First-principles data

Within r²SCAN+rVV10, LiAuO2 [#12] is found to have a V/N of 11.0 A^3/atom.